According to DD-PBE0 on HSE06 geometries, a calcium–zirconium defect pair (Ca_Hf–Zr_Hf) in monoclinic HfO₂ (P2₁/c) (charge -1, spin 1/2, about C1 symmetry, nucleus: Zr with 7 O at 1.95 to 2.30 Å, part of the defect, 3.83 Å from the atom with the most spin) (remark: this charge is never the stable one; the sign means little, as η is near 1) has a CQ(⁹¹Zr) of -32.2 MHz. According to r2SCAN on HSE06 geometries, an aluminum–fluorine defect pair (Al_Zr–F_O) in ordered Hf₀.₅Zr₀.₅O₂ (Pc) (polar orthorhombic phase, Hf and Zr in alternate (001) planes, charge -1, spin 1/2, on the O site with 1 Hf and 2 Zr at a mean 2.11 Å, about C1 symmetry, nucleus: Zr with 6 O at 2.08 to 2.44 Å and 1 F at 2.47 Å, with the most spin) (remark: not checked against measurements) has a CQ(⁹¹Zr) of -30.0 MHz. At the DD-PBE0 on HSE06 geometries level, a fluorine–yttrium defect pair (F_O–Y_Zr) in monoclinic ZrO₂ (charge -1, spin 1/2, on the O site with 3 Zr at a mean 2.09 Å, about C1 symmetry, nucleus: Zr with 7 O at 2.05 to 2.29 Å, 5.71 Å from the atom with the most spin) (remark: not checked against measurements) shows a CQ(⁹¹Zr) of -24.9 MHz. According to DD-PBE0 on HSE06 geometries, a nitrogen–vacancy defect pair (N_O–Va_O) in zircon (ZrSiO₄) (charge 0, spin 1/2, about Cs symmetry, nucleus: Zr with 7 O at 2.06 to 2.24 Å, 3.76 Å from the atom with the most spin) (remark: this charge is never the stable one) has a CQ(⁹¹Zr) of -51.1 MHz and a local spin population from Voronoi analysis of 0.118 electrons.